Computed values

When ordered Ta0.5Nb0.5N (P-6m2) is calculated with DFT (r2SCAN) (remark: doubtful: it includes the strain energy of another functional's geometry), the ΔH_f is -1.37 eV atom⁻¹.

When LuAgSn (P-62m) is calculated with DFT (r2SCAN), the ΔH_f is -0.54 eV atom⁻¹.

When GeOHCl (Pmm2) is calculated with DFT (LDA) (remark: doubtful: it includes the strain energy of another functional's geometry), the ΔH_f is -0.99 eV atom⁻¹.

When Ga3Al2N2As3 (R3m) is calculated with DFT (LDA), the ΔH_f is -0.44 eV atom⁻¹.

We ran DFT (r2SCAN) on LaPbAlNbO6 (F-43m) and found that its ΔH_f is -2.80 eV atom⁻¹.

We ran DFT (PBE) on K2TaNbO6 (Pmm2) and found that its ΔH_f is -2.62 eV atom⁻¹.

When HfSnS3Se (P3m1) is calculated with PBE+D3(BJ), the ΔH_f is -1.03 eV atom⁻¹.

Experiment gives FeAs (Pnma) a formation enthalpy of -43.51 kJ/mol (westerveldite, 298.15 K). When MnP-type FeAs (Pnma) is calculated with AM05 (remark: not the ground state; doubtful: it includes the strain energy of another functional's geometry), the ΔH_f is -0.22 eV atom⁻¹.

We ran DFT (r2SCAN) on Mg4CdZnO6 (P-3m1) (remark: doubtful: it includes the strain energy of another functional's geometry) and found that its ΔH_f is -2.46 eV atom⁻¹.

When CoCu3Al6 (P3m1) is calculated with DFT (PBE), the ΔH_f is -0.30 eV atom⁻¹.

We ran PET-OMat-S (machine-learned potential) on Li3CaMnP3 (R-3) and found that its ΔH_f is -0.63 eV atom⁻¹.

We ran MACE-MPA-0 (machine-learned potential) on ordered Si0.5Sn0.5 (P63mc) and found that its ΔH_f is 0.14 eV atom⁻¹.

When Cd6S5Se (P3m1) is calculated with DFT (PBE), the ΔH_f is -0.65 eV atom⁻¹.

We ran PBE+U on CsZnMnF6 (Imma) and found that its ΔH_f is -2.85 eV atom⁻¹.

We ran DFT (PBEsol) on In3Al2GaSb3As3 (Cm) and found that its ΔH_f is -0.12 eV atom⁻¹.

We ran r2SCAN+D3(BJ) on MgB2H8 (P-3m1) (remark: doubtful: it includes the strain energy of another functional's geometry) and found that its ΔH_f is -0.14 eV atom⁻¹.

When LaNiAl2 (Cmmm) is calculated with SevenNet-l3i5 (machine-learned potential), the ΔH_f is -0.59 eV atom⁻¹.

When SrMn2As2 (P-3m1) (spin-polarized, FM) is calculated with DFT (r2SCAN) (remark: doubtful: it includes the strain energy of another functional's geometry), the ΔH_f is -0.59 eV atom⁻¹.

We ran MS2 on CuAgI2 (P-4m2) and found that its ΔH_f is -0.17 eV atom⁻¹.

When LiI (Fm-3m) is measured, the formation enthalpy is -271.1 kJ/mol (NaCl type, 298 K). We ran DFT (r2SCAN) on rock-salt LiI and found that its ΔH_f is -1.50 eV atom⁻¹.

When MnAsO4F (Pnma) is calculated with PBE+U, the ΔH_f is -1.78 eV atom⁻¹.

Measurements on LiNbO3 (R3c) find a formation enthalpy of -1338 kJ/mol. We ran DFT (PBE) on ferroelectric LiNbO3 and found that its ΔH_f is -2.62 eV atom⁻¹.

When HfSn3S8 (P-4m2) is calculated with r2SCAN+SOC (remark: doubtful: it includes the strain energy of another functional's geometry), the ΔH_f is -0.59 eV atom⁻¹.

When TiNbCo6 (P4/mmm) is calculated with PET-OMat-S (machine-learned potential), the ΔH_f is -0.21 eV atom⁻¹.

When PtNi2 (Immm) is calculated with DFT (PBE), the ΔH_f is -0.07 eV atom⁻¹.

We ran DFT (PBE) on ZnBi2SiO6 (R3) and found that its ΔH_f is -1.57 eV atom⁻¹.

We ran MS2 on Nb2Ti2CN (Pm) (remark: doubtful: it includes the strain energy of another functional's geometry) and found that its ΔH_f is -0.90 eV atom⁻¹.

We ran MS2 on Hf2GeSiO8 (I-4) (remark: doubtful: it includes the strain energy of another functional's geometry) and found that its ΔH_f is -3.01 eV atom⁻¹.

We ran r2SCAN+rVV10 on Pb2SnI6 (P-3m1) and found that its ΔH_f is -0.94 eV atom⁻¹.

When a sheet of HfZrTiSe6 is calculated with DFT (LDA) (remark: doubtful: it includes the strain energy of another functional's geometry), the ΔH_f is -1.18 eV atom⁻¹.

We ran DFT (PBE) on HgTaO3 (Pm-3m) and found that its ΔH_f is -1.84 eV atom⁻¹.

When ordered Ge0.9Si0.1 (I-4m2) is calculated with r2SCAN+rVV10 (remark: doubtful: it includes the strain energy of another functional's geometry), the ΔH_f is 0.01 eV atom⁻¹.